First-principles data

Compound  Space group  Case  Method  Result
Gd2AlSbO7  Imma, #74  -  DFT-r2SCAN  E_f -3.02 eV atom⁻¹
Tl4In8Sn3Te19  C2  -  r2SCAN+rVV10  E_f -0.34 eV atom⁻¹
K2AgAu2  Immm, #71  -  r2SCAN+rVV10  E_f -0.21 eV atom⁻¹
ordered In0.25Ga0.75  Cmcm, #63  -  r2SCAN+rVV10  ωp,a 7.15 eV; Drude plasma frequency for E ∥ b 6.72 eV; plasma energy along the c direction 7.32 eV; largest principal value of the plasma frequency tensor 7.32 eV
tetragonal La4310  -  (110)-oriented surface  DFT-r2SCAN  vacuum work function 5.06 eV
La3RuN5  I4/mcm, #140  -  r2SCAN+rVV10  E_f -1.07 eV atom⁻¹
Mn3ScO6  P1, #1  -  Meep, on r2SCAN with the gap of HSE06  WGP extinction ratio at λ = 193 nm 42.3 dB; WGP transmittance T at λ = 193 nm 26 %
Ba2Sr2NiCrOs2O12  R-3m, #166  double counting: following, bands: r2scan, kelvin: 600  r2SCAN+DMFT at 600 K  relative change in resistivity for a tenfold reduction in the assumed scattering rate 76 %